Simulation summary

At the r2SCAN meta-GGA level, the complex formed by a silicon-for-hafnium substitution and a carbon-for-oxygen substitution (SiHf–CO) in HfO<sub>2</sub> in #29 (most stable configuration of each charge state) (remark: not checked against measurements) shows a relaxation volume for q = +2, E<sub>F</sub> at the VBM of -0.2 Å^3, a ΔV<sub>rel</sub> (q = +2, E<sub>F</sub> = E<sub>C</sub>) of 3.4 Å^3, a dE_f/dε_∥ ((001) biaxial strain, tension positive, charge state +2, E<sub>F</sub> = E<sub>VBM</sub>) of -141 meV/% and a strain derivative of the defect formation energy under uniaxial tension along [100], charge state +2, Fermi level at the VBM of -203 meV/%.
At the HSE06 hybrid DFT level, the complex formed by an oxygen-for-nitrogen substitution and a carbon-for-nitrogen substitution (ON–CN) in BN in #216 (most stable configuration of each charge state) (remark: not checked against measurements) shows a relaxation volume for q = +1, E<sub>F</sub> at the VBM of 2.5 Å^3, a ΔV<sub>rel</sub> (q = +1, E<sub>F</sub> = E<sub>C</sub>) of 3.0 Å^3, a lowest (most negative or least positive) strain derivative of the formation energy among defect orientations, (001) biaxial tension, charge state +1, Fermi level at the valence band maximum of -119 meV/%, a largest (most positive) strain derivative of the formation energy among defect orientations, (001) biaxial tension, charge state +1, Fermi level at the valence band maximum of -73 meV/%, a dE_f/dε for uniaxial stress ∥ [110] (ε > 0 in tension, q = +1, E<sub>F</sub> = E<sub>VBM</sub>, min. over orientations) of -67 meV/% and a max. dE_f/dε over orientations (uniaxial stress ∥ [110], tensile ε > 0, q = +1, E<sub>F</sub> = E<sub>VBM</sub>) of -18 meV/%.
According to RPBE, an indium-for-titanium substitution (InTi) in C54 TiSi<sub>2</sub> in #70 (remark: not checked against measurements) has a relaxation volume of 11.3 Å^3, a slope of the defect formation energy versus biaxial strain in the (001) plane (tensile positive) of -125 meV/% and a ∂E<sub>form</sub>/∂ε for [100] uniaxial loading with free lateral relaxation, tensile strain positive of -25 meV/%.
At the HSE06 hybrid DFT level, Tc on Ga's site in wurtzite GaN (in its lowest form at each charge) (remark: not checked against measurements) shows a relaxation volume for q = +2, E<sub>F</sub> at the VBM of 4.7 Å^3, a ΔV<sub>rel</sub> (q = +2, E<sub>F</sub> = E<sub>C</sub>) of 16.9 Å^3, a dE_f/dε_∥ ((001) biaxial strain, tension positive, charge state +2, E<sub>F</sub> = E<sub>VBM</sub>) of -156 meV/% and a strain derivative of the defect formation energy under uniaxial tension along [100], charge state +2, Fermi level at the VBM of -53 meV/%.
At the GGA-PBEsol level, interstitial nitrogen (N<sub>i</sub>) in bcc Nb (in the energetically most favorable arrangement on its migration route) (remark: this method missed its lab check) shows a relaxation volume of 7.7 Å^3.
According to GGA-PBEsol, interstitial O in Cu in Fm-3m (in the lowest form on its migration path) (remark: this method missed its lab check) has a relaxation volume of 10.9 Å^3.
At the r2SCAN meta-GGA level, a silicon self-interstitial (Si<sub>i</sub>) in Ta<sub>2</sub>Si in #140 (most stable open-site configuration found, dumbbells excluded) shows a relaxation volume V<sub>rel</sub> calculated with a supercell of 96 lattice sites of 17.3 Å^3 and a Bader charge on the interstitial Si atom of -0.47 e.
According to DD-r2SCAN, Co on Si's site in 4H-SiC in P63mc (in its lowest form at each charge) (remark: the spin is unsure; not checked against measurements) has a relaxation volume for q = -1, E<sub>F</sub> at the VBM of 3.8 Å^3, a ΔV<sub>rel</sub> (q = -1, E<sub>F</sub> = E<sub>C</sub>) of 3.4 Å^3, a dE_f/dε_∥ ((001) biaxial strain, tension positive, charge state -1, E<sub>F</sub> = E<sub>VBM</sub>) of -69 meV/%, a dE_f/dε for uniaxial stress ∥ [100] (ε > 0 in tension, q = -1, E<sub>F</sub> = E<sub>VBM</sub>, min. over orientations) of -35 meV/% and a max. dE_f/dε over orientations (uniaxial stress ∥ [100], tensile ε > 0, q = -1, E<sub>F</sub> = E<sub>VBM</sub>) of -13 meV/%.
At the HSE06 hybrid DFT level, the complex formed by an oxygen self-interstitial and a tungsten-for-hafnium substitution (O<sub>i</sub>–W<sub>Hf</sub>) in ZrHfO<sub>4</sub> in #7 (ordered alloy, lowest-energy configuration for each charge state) (remark: not checked against measurements) shows a relaxation volume for q = +2, E<sub>F</sub> at the VBM of 2.5 Å^3, a ΔV<sub>rel</sub> (q = +2, E<sub>F</sub> = E<sub>C</sub>) of 6.0 Å^3, a dE_f/dε_∥ ((001) biaxial strain, tension positive, charge state +2, E<sub>F</sub> = E<sub>VBM</sub>) of 29 meV/% and a strain derivative of the defect formation energy under uniaxial tension along [100], charge state +2, Fermi level at the VBM of -63 meV/%.
At the GGA-PBEsol level, substitutional chromium (CrCo) in hcp Co (remark: the same calculation in RPBE missed its lab check) shows a relaxation volume of -0.4 Å^3, a slope of the defect formation energy versus biaxial strain in the (001) plane (tensile positive) of -13 meV/% and a ∂E<sub>form</sub>/∂ε for [100] uniaxial loading with free lateral relaxation, tensile strain positive of -4 meV/%.
At the r2SCAN meta-GGA level, Sn on Al's site in theta-CuAl2 in I4/mcm (remark: not checked against measurements) shows a relaxation volume of 8.9 Å^3, a slope of the defect formation energy versus biaxial strain in the (001) plane (tensile positive) of -56 meV/% and a ∂E<sub>form</sub>/∂ε for [100] uniaxial loading with free lateral relaxation, tensile strain positive of -18 meV/%.
According to HSE06 hybrid DFT, the complex formed by an oxygen self-interstitial and an aluminum-for-zinc substitution (O<sub>i</sub>–Al<sub>Zn</sub>) in ZnGaInO<sub>4</sub> in #10 (cation-ordered structure, lowest-energy configuration for each charge state) (remark: not checked against measurements) has a relaxation volume for q = +1, E<sub>F</sub> at the VBM of 9.7 Å^3, a ΔV<sub>rel</sub> (q = +1, E<sub>F</sub> = E<sub>C</sub>) of 13.4 Å^3, a dE_f/dε_∥ ((001) biaxial strain, tension positive, charge state +1, E<sub>F</sub> = E<sub>VBM</sub>) of 32 meV/% and a strain derivative of the defect formation energy under uniaxial tension along [100], charge state +1, Fermi level at the VBM of 29 meV/%.
At the r2SCAN meta-GGA level, the complex formed by the oxygen vacancy and a carbon-for-oxygen substitution (VO–CO) in anatase TiO<sub>2</sub> in #141 (in the energetically most favorable arrangement on its migration route) (remark: a rival form or path lies close; not checked against measurements) shows a V<sub>rel</sub> (q = 0) of 8.2 Å^3.
At the r2SCAN meta-GGA level, a boron-for-silicon substitution (BSi) in α-quartz SiO<sub>2</sub> (most stable configuration of each charge state) (remark: not checked against measurements) shows a relaxation volume for q = -1, E<sub>F</sub> at the VBM of -13.7 Å^3, a ΔV<sub>rel</sub> (q = -1, E<sub>F</sub> = E<sub>C</sub>) of -28.6 Å^3, a dE_f/dε_∥ ((001) biaxial strain, tension positive, charge state -1, E<sub>F</sub> = E<sub>VBM</sub>) of 46 meV/%, a dE_f/dε for uniaxial stress ∥ [100] (ε > 0 in tension, q = -1, E<sub>F</sub> = E<sub>VBM</sub>, min. over orientations) of 1 meV/% and a max. dE_f/dε over orientations (uniaxial stress ∥ [100], tensile ε > 0, q = -1, E<sub>F</sub> = E<sub>VBM</sub>) of 28 meV/%.
According to HSE06 hybrid DFT, Si on As's site in cubic BAs in F-43m (in its lowest form at each charge) (remark: not checked against measurements) has a relaxation volume for q = -1, E<sub>F</sub> at the VBM of -2.0 Å^3, a ΔV<sub>rel</sub> (q = -1, E<sub>F</sub> = E<sub>C</sub>) of -1.0 Å^3, a dE_f/dε_∥ ((001) biaxial strain, tension positive, charge state -1, E<sub>F</sub> = E<sub>VBM</sub>) of 28 meV/% and a strain derivative of the defect formation energy under uniaxial tension along [110], charge state -1, Fermi level at the VBM of 14 meV/%.
At the r2SCAN meta-GGA level, phosphorus diffusing interstitially in Ru in #194 (highest-energy TS for 3D migration, P neighbors: 4 Ru) (remark: rough, from a coarse k-mesh) shows a relaxation volume of 20.8 Å^3.
At the r2SCAN meta-GGA level, Ga on Mo's site in alpha-MoSi2 in I4/mmm (remark: not checked against measurements) shows a relaxation volume of 5.1 Å^3, a slope of the defect formation energy versus biaxial strain in the (001) plane (tensile positive) of -220 meV/% and a ∂E<sub>form</sub>/∂ε for [100] uniaxial loading with free lateral relaxation, tensile strain positive of -84 meV/%.
According to HSE06 hybrid DFT, the magnesium vacancy (VMg) in MgO in #225 (most stable configuration of each charge state) (remark: not checked against measurements) has a relaxation volume for q = -2, E<sub>F</sub> at the VBM of 4.7 Å^3, a ΔV<sub>rel</sub> (q = -2, E<sub>F</sub> = E<sub>C</sub>) of -16.0 Å^3, a dE_f/dε_∥ ((001) biaxial strain, tension positive, charge state -2, E<sub>F</sub> = E<sub>VBM</sub>) of -66 meV/% and a strain derivative of the defect formation energy under uniaxial tension along [110], charge state -2, Fermi level at the VBM of -32 meV/%.
According to RPBE, a lithium-for-aluminum substitution (LiAl) in L12 ScAl<sub>3</sub> in #221 (remark: not checked against measurements) has a relaxation volume of 1.8 Å^3, a lower bound over defect orientations of the formation energy change per unit tensile biaxial strain in the (001) plane of -19 meV/%, a (dE_f/dε_∥)_max over orientations, (001) biaxial strain, tension positive of -7 meV/%, a dE_f/dε for uniaxial stress ∥ [100] (ε > 0 in tension, min. over orientations) of -12 meV/% and a rate of change of the formation energy with uniaxial-stress tensile strain along [100], highest value over orientations of -3 meV/%.
According to HSE06 hybrid DFT, O on N's site next to a vacancy of Al in wurtzite AlN in P63mc (in its lowest form at each charge) (remark: the spin is unsure; not checked against measurements) has a V<sub>rel</sub> (q = 0) of 2.3 Å^3, a slope of the defect formation energy versus biaxial strain in the (001) plane (tensile positive) for charge state 0 of -65 meV/%, a lowest slope of formation energy vs. tensile strain among defect orientations, uniaxial stress along [100], charge 0 of -37 meV/% and a strain sensitivity of the defect formation energy under [100] uniaxial tensile stress, signed maximum over orientations (q = 0) of 5 meV/%.
According to GGA-PBEsol, interstitial boron (B<sub>i</sub>) in body-centered cubic Mo (in the energetically most favorable arrangement on its migration route) (remark: this method missed its lab check) has a relaxation volume of 9.5 Å^3.
According to DD-r2SCAN, substitutional zirconium (ZrGe) in diamond-cubic Ge in #227 (most stable configuration of each charge state) has a V<sub>rel</sub> (q = 0) of 6.4 Å^3, a slope of the defect formation energy versus biaxial strain in the (001) plane (tensile positive) for charge state 0 of -38 meV/%, a lowest slope of formation energy vs. tensile strain among defect orientations, uniaxial stress along [110], charge 0 of -70 meV/% and a strain sensitivity of the defect formation energy under [110] uniaxial tensile stress, signed maximum over orientations (q = 0) of 32 meV/%.
According to RPBE, a manganese-for-aluminum substitution (MnAl) in B2 AlNi (remark: not checked against measurements) has a relaxation volume of 0.7 Å^3, a solute local moment of 3.4 μ_B, a ΔM<sub>tot</sub> (defective minus pristine cell) of 4.2 μ_B, a slope of the defect formation energy versus biaxial strain in the (001) plane (tensile positive) of -5 meV/% and a ∂E<sub>form</sub>/∂ε for [100] uniaxial loading with free lateral relaxation, tensile strain positive of -1 meV/%.
According to r2SCAN meta-GGA, F on O's site next to interstitial H in ZrSiO4 in I41/amd (in its lowest form at each charge) (remark: not checked against measurements) has a relaxation volume for q = -1, E<sub>F</sub> at the VBM of 5.8 Å^3 and a ΔV<sub>rel</sub> (q = -1, E<sub>F</sub> = E<sub>C</sub>) of 1.3 Å^3.